- vacant Ge site near the boundary between GeO2 and a Ge(001) substrate, 0.9 Å into the Ge from interface 1, at a site bonded to 2 Ge + 2 O: TASK (remark: one site in one model; a metastable level in HSE06; includes a wider rearrangement of the stack; the carrier is trapped on other atoms nearby; not converged with the cell's size; the same calculation in HSE06 missed its lab check) transition level above valence band of Ge (-1/-2) 0.24 eV